## wurtzite gallium(III) nitride (space group P6_3mc, hexagonal), complex formed by a Mn-on-Ga substitution and a missing N atom (MnGa–VN), charge -1, spin 2, about C1 symmetry, nucleus: N with 4 Ga at 1.92 to 1.97 Å, 3.59 Å from the atom with the most spin, mean of 2 alike
HSE06 hybrid DFT results
remark: may be spin-contaminated
spin-up minus spin-down p occupation in the atom's PAW sphere: -0.024 electrons

## RuTi (space group Pm-3m), Rh migration by the vacancy mechanism, on Ru's site, paired with a vacancy of Ru
r2SCAN meta-GGA results
remark: this method missed its lab check; an upper bound
activation energy of diffusion at a fixed vacancy concentration: 4.17 eV

## α-cristobalite SiO2(101) with 4.9 single silanols per nm², band of the bend of OH bonded to Hf (mixed with the torsion of OH bonded to Si; one mode per cell) at the reacting site after the step Hf-O-H* + HfCl4 → Hf-O-HfCl3* + HCl (earlier: HfCl4 binds at O-H and loses Cl as HCl, then H2O replaces the grafted group's Cl with OH, releasing HCl (three times)), 1.6 nm² cell
r2SCAN+rVV10 results
remark: such values missed their lab check in r2SCAN+rVV10; the product may have lower forms
harmonic vibrational wavenumber ν̃: 469 1/cm
harmonic frequency ω of the deuterated analog (D for H): 361 1/cm

## hafnium dioxide (space group Pca2_1, orthorhombic), N-on-O substitution (NO), on O bonded to 4 Hf at 2.18 Å on average, magnetization 0 μB per cell at charge +5 and 1 μB per cell at charge +4, not the lowest-energy form at charge +5
r2SCAN meta-GGA results
remark: it has rearranged away from the named sites; one charge is never the lowest (negative U); an unsure charge correction; one charge would lose its carrier to a band; a lower structure may be missing; the host itself traps this carrier about as well; this method missed its lab check
trap level E_t − E_v (5+/4+): -0.46 eV
trap depth E_c − E_t (5+/4+): 5.39 eV

## (0001)-oriented α-Al2O3 with a bare surface, band of the torsion of CH3 bonded to Si (the lower in wavenumber of 2 such; one mode per cell) at the reacting site after the step SiMe3Cl → SiMe3* + Cl*, in-plane cell area of 1.4 nm²
DFT (PBEsol) results
remark: such values missed their lab check in r2SCAN+rVV10; other bonds also changed, which the equation doesn't show; the product may have lower forms
harmonic vibrational wavenumber ν̃: 284 1/cm

## gaseous La2(OtBu)2(C5H5)4 in the saturated vapor over solid La2(OtBu)2(C5H5)4, molecular crystal, P21/c symmetry, primitive-cell Z = 2, hypothetical structure with the Er analogue as template
rev-vdW-DF2 results
remark: this method missed its lab check on differences between like compounds; melting and decomposition are ignored; this method overstates metal-organics' vapor pressures, on average over tenfold; a very soft mode may overstate the entropy and pressure; this functional's sublimation energies depend on the pseudopotentials
mole fraction at T(P_vap = 1 Torr): 0.58

## interstitial W in amorphous Si3N4, charge state +3, E_F at midgap, averaged over the lowest-energy site of each cell
HSE06 on r2SCAN geometries results
remark: not checked against measurements; a learned potential made the glass; the guest binds to a flaw of the glass in some cells; the glass settled further in some cells
solution energy relative to a free W atom: -2.88 eV

## the reaction AlI3* → AlI2* + I* on Al/Ni-terminated NiAl(110) precovered with 8.5 CO per nm², 0.94 nm² cell
r2SCAN+rVV10//rev-vdW-DF2 results
remark: the same calculation in rev-vdW-DF2 missed its lab check on clean surfaces' barriers; any barrier to entering the layer is left out
energy of the activated complex relative to the reactant in the gas phase: 0.10 eV

## Si(100)-(2×1):H,OH with one of each on every dimer and all OH along the same edge of the row, surface O atom (bonded to Si, and to Mo of the adsorbate; 0.1 Å above the adsorbate-free surface's top heavy atom) beside reacted Mo(NtBu)2(NMe2)2 (turned into C12H31MoN4 (with H from the slab, on O)), surface concentration Γ = 0.42 nm⁻²
HSE06 ΔSCF on r2SCAN+rVV10 geometries results
remark: its lab check passed, but had no case like this; the surface is metastable, as it has a lower form; other products may be lower
O 1s core ionization energy (relative to the vacuum level of the surface with no adsorbate, calibrated using one experimental peak): 534.64 eV

## monoclinic gallia, Au-on-Ga substitution (AuGa), charge -1, spin 1/2, on the Ga site with 6 O at a mean 2.00 Å, about C1 symmetry, nucleus: O with 3 Ga at 1.85 to 2.08 Å and 1 Au at 2.17 Å, 2.17 Å from the atom with the most spin
PBEsol on HSE06 geometries results
¹⁷O isotropic hyperfine coupling constant: -52.5 MHz
anisotropic ¹⁷O hyperfine coupling constant b (A∥ = a + 2b): -17.9 MHz
¹⁷O quadrupole coupling constant: -1.79 MHz
spin-up minus spin-down electron count in the atom's Voronoi cell: 0.112 electrons

## OH⁻ attack on SiH(OH)2-H in water leading to Si–H cleavage, 3 added explicit waters, c(etchant) = 1 mol/L, along the associative path
DLPNO-CCSD(T)/CBS//B3LYP-D4 plus ωB97M-V/SMD solvation results
remark: this method missed its lab check
Gibbs energy of activation at 25 °C taken as the largest increase from the reactants or any preceding minimum: 49.9 kJ mol⁻¹
base-10 logarithm of the per-bond Eyring rate in s⁻¹ at 25 °C and an etchant concentration of 1 mol L⁻¹: 4.0

## amorphous In-Ga mixed oxide with a molar In-to-Ga ratio of 2:1, Ga atom (bonded to 4 O; to 5 O without the defect; 2.64 Å from the defect) at interstitial H (charge -1; as H on metal; nearest metals Ga at 1.5 Å, In at 2.5 Å, Ga at 2.6 Å, Ga at 3.1 Å and In at 3.4 Å)
HSE06 on r2SCAN geometries results
remark: such values missed their lab check; a learned potential made the glass; usually not the lowest form at this charge; includes a lasting rearrangement of the glass
⁷¹Ga quadrupolar coupling constant C_Q: 30.3 MHz

## TaCl5 adsorbed on Al-terminated Al3Ta(110) precovered with 17.2 Al per nm², 1.4 nm² cell
r2SCAN+rVV10//rev-vdW-DF2 results
remark: the same calculation in rev-vdW-DF2 missed its lab check on clean surfaces; an adsorbed state may be short-lived
ΔE_ads (negative for stable adsorption): -1.10 eV
change in E_ads with respect to the pristine surface (positive = less strongly bound): 1.46 eV

## an extra Ir atom in amorphous La2Si2O7, mean over cells' lowest sites
DD-PBE0 on r2SCAN geometries results
remark: not checked against measurements; a learned potential made the glass
trap level E_t − E_v (3+/2+): 2.79 eV
trap level E_t − E_v (2+/1+): 3.37 eV
trap level E_t − E_v (1+/0): 4.28 eV
acceptor ionization energy (0/1-): 4.68 eV

## adsorbate-free Rh(111), band of the C-H stretch of CH3 bonded to two Rh (the lower in wavenumber of 2 such; one mode per cell) at the reacting site after the step AlMe3 → AlMe2* + Me*, in-plane cell area of 1.0 nm²
rev-vdW-DF2 results
remark: not checked against measurements; the product may have lower forms
out-of-plane IR intensity per cell: 1.0 km/mol

## N dangling bond with three Ga back bonds close to the interface of HfO2 on (0001) GaN, 1.1 Å into the GaN from interface 2, the N face, (000-1), of GaN against HfO2, total charge 0, reaction: N• + H2 → N-H + H
HSE06 hybrid DFT results
remark: one path at one site in one model; may include a change elsewhere in the stack; not checked against measurements
asymptotic reaction energy (separated reactants to separated products): -0.07 eV

## V_As carrying 2 extra H atoms near the Al2O3 interface with cation-terminated In0.5Ga0.5As(001), In0.5Ga0.5As side, 2.0 Å from interface 1, i.e. the upper (001) face of In0.5Ga0.5As with cation termination meeting Al2O3
HSE06 hybrid DFT results
remark: one site in one model; the passivant doesn't stay bonded at the defect; its depth differs with its charge
net spin moment of the cell at charge +4: 1 Bohr magnetons
maximum on-site spin moment from Hirshfeld partitioning, on In, charge state +4: 0.32 Bohr magnetons

## amorphous In-Ga-Zn-O (In:Ga:Zn = 2:3:1), O atom (bonded to 1 In, 1 Ga and 1 Zn; 3.84 Å from the defect) at interstitial H (charge -1; as H on metal; nearest metals Ga at 1.7 Å, In at 2.2 Å, Ga at 2.8 Å, Zn at 2.9 Å and In at 3.0 Å)
r2SCAN meta-GGA results
remark: not checked against measurements; a learned potential made the glass; usually not the lowest form at this charge; includes a lasting rearrangement of the glass; without the cell's charged background, about 0.2 eV higher per unit of positive charge; with the core hole its sign may differ
initial-state oxygen 1s core-electron binding energy minus its mean value in the film without defects: -0.82 eV
change in the atom's initial-state O 1s binding energy on introducing the defect: 0.17 eV

## platinum dialuminide (space group Fm-3m, cubic), free-standing (110) nanofilm (thickness 0.42 nm), 2 atomic layers thick, [001] transport direction, T = 300 K
PBEsol + non-self-consistent spin-orbit coupling on rescaled r2SCAN geometries results
remark: not checked against measurements
ballistic conductance per unit width at E − E_F = -0.2 eV: 3.60 G₀/nm
ballistic conductance per unit width at E − E_F = -0.1 eV: 3.27 G₀/nm
ballistic conductance per unit width at E − E_F = +0.1 eV: 5.00 G₀/nm
ballistic conductance per unit width at E − E_F = +0.2 eV: 4.61 G₀/nm

## elementary step CHCHCHCH* → CHCHCCH* + H* at the Hf/N-terminated (100) surface of HfN
rev-vdW-DF2 results
transition-state C–H bond length for the bond being broken: 1.50 Å
ν_imag of the transition state (magnitude, slab frozen): 791 1/cm
net atomic Bader charges summed over the adsorbate in the transition state: -1.89 e
ΔE_ZPE‡ for the forward reaction: -0.18 eV

## Ca,W co-doped antipolar orthorhombic Pbca ZrO2 with 3.12% Ca and 3.12% W on the cation sites, σ = 0, single SQS configuration, Zr30CaWO64
HSE06 on r2SCAN+rVV10 geometries results
remark: not checked against measurements
theoretical E_g (counting any defect levels): 4.0 eV

## the reaction Ru(cyclo[C(CH2CH3)CCHCHCH])* → Ru* + cyclo[C(CH2CH3)CCHCHCH]* on Ru(10-15)
harmonic transition-state theory on optB88-vdW//rev-vdW-DF2 results
remark: the same calculation in rev-vdW-DF2 missed its lab check on barriers; an adsorbate's ring lies on the surface, and has nearly left its metal; no saddle, and the path may rise further
decadic logarithm of the forward rate coefficient in s⁻¹ at 200 °C: 5.8
decadic logarithm of the forward rate coefficient in s⁻¹ at 300 °C: 7.1
decadic logarithm of the forward rate coefficient in s⁻¹ at 400 °C: 8.0

## Zn on Hf's site near the interface of amorphous HfO2 on amorphous In3GaZn2O8, 0.1 Å into the amorphous In3GaZn2O8 from interface 1, at a site bonded to 6 O
r2SCAN meta-GGA results
remark: one site in one model; a metastable level in HSE06; the glass itself may hold the carrier; the same calculation in HSE06 missed its lab check
-1/-2 CTL referenced to the VBM of amorphous In3GaZn2O8: 0.31 eV

## aluminum (space group Fm-3m, cubic), Br–vacancy complex, bromine with 12 Al in its first coordination shell
r2SCAN meta-GGA results
minimum Br-Al distance: 2.92 Å
d(Br–V_Al) with the vacancy at the nearest ideal Al site: 0.00 Å

## HfZrO4 (space group Pc), Ga on Hf's site next to Y on Zr's site, polar orthorhombic phase, Hf and Zr in alternate (001) planes, charge -1, spin 1/2, about C1 symmetry, nucleus: O with 2 Hf at 2.03 to 2.23 Å and 1 Zr at 2.18 Å, 2.51 Å from the atom with the most spin
PBEsol on HSE06 geometries results
remark: this charge is never the stable one; the sign means little, as η is near 1
¹⁷O quadrupole coupling constant: 1.93 MHz

## 4H-silicon carbide, complex formed by a F-on-C substitution and a Ga-on-Si substitution (FC–GaSi), 4H polytype, charge +1, spin 1/2, on the hexagonal site of Si and the quasi-cubic site of C, about C1 symmetry, nucleus: Si with 4 C at 1.87 to 1.90 Å, 2.92 Å from the atom with the most spin
r2SCAN on HSE06 geometries results
remark: this charge is never the stable one; rough, as it's sensitive to the k-mesh; the isotropic part lacks core polarization
A_iso(²⁹Si): -40.5 MHz
²⁹Si dipolar hyperfine coupling T (A∥ = a_iso + 2T): -1.90 MHz

## gaseous NiCl2(tmeda), name: dichloro(tetramethylethylenediamine)nickel
G0W0@ωB97X-D3(BJ)//ωB97X-D3(BJ) results
remark: not checked against measurements
binding energy of the occupied level numbered 19 from the HOMO, degenerate sets counted once: 13.3 eV
binding energy of the occupied level numbered 20 from the HOMO, degenerate sets counted once: 13.3 eV
binding energy of the occupied level numbered 21 from the HOMO, degenerate sets counted once: 13.6 eV
binding energy of the occupied level numbered 22 from the HOMO, degenerate sets counted once: 13.7 eV
binding energy of the occupied level numbered 23 from the HOMO, degenerate sets counted once: 13.7 eV
binding energy of the occupied level numbered 24 from the HOMO, degenerate sets counted once: 13.8 eV

## w-Al0.67Sc0.33N(0001) capacitor (Mo(110) electrodes, shorted, V = 0), 8 cation planes thick, ordered alloy with zigzag chains of the rarer cation, bcc Mo strained to fit the film, abrupt single-domain model, polarized from bottom to top, with one N moved from the film's outermost layer into the electrode at the bottom interface, one per 83 Å², neutral cell, planes counted from the interface that the polarization points away from
r2SCAN+rVV10 results
remark: not checked against measurements
PDOS of cation plane 7 at the Fermi level: 0.011 per eV per cation
PDOS of cation plane 8 at the Fermi level: 0.053 per eV per cation

## substitutional Li on the Ta site in amorphous TaC, unweighted average over sites
r2SCAN meta-GGA results
remark: not checked against measurements; a learned potential made the glass; other atoms move most in some hops; some hops don't start from their lowest state; only 2 sites gave a value; sites were chosen for an easy hop of the host's atom
E_m (hop into adjacent Ta vacancy): 0.18 eV
ΔE_a vs Ta self-diffusion, vacancy hop (barrier difference − binding): -1.15 eV

## amorphous Ga-Zn mixed oxide with a molar Ga-to-Zn ratio of 1:2, O atom (bonded to 2 Ga and 2 Zn; 3.34 Å from the defect) at an O vacancy holding two H (charge 0; as two H on metals; the missing O was bonded to 4 Zn; nearest metals Zn at 1.6 Å, Zn at 1.8 Å, Zn at 2.3 Å, Zn at 2.6 Å and Zn at 3.4 Å)
r2SCAN meta-GGA results
remark: such values missed their lab check; a learned potential made the glass
NQCC C_Q for ¹⁷O: -3.47 MHz
electric field gradient asymmetry parameter: 0.21

## layered hexagonal (held flat) GaN with Zn on 37.5% of the cation sites and Mo on 12.5% of the cation sites, stress-free, one quasi-random Ga24Zn18Mo6N48 cell
r2SCAN meta-GGA results
remark: not checked against measurements; a structure wasn't relaxed in its final electronic state; a structure has almost no gap, so the k-mesh may be too coarse; an electronic state is unsure
relative energy (wurtzite phase = 0): 223.9 meV per formula unit

## substitutional In on an Si site near the amorphous SiO2/amorphous InGaZnO4 interface, 5.8 Å into the amorphous SiO2 from interface 2, at a site bonded to 4 O, Fermi level at the VBM of amorphous InGaZnO4, against tetragonal In and Si
r2SCAN meta-GGA results
remark: one site in one model; not converged with the cell's size; not checked against measurements
E_f (q = +2): 5.96 eV
E_f (q = +1): 6.39 eV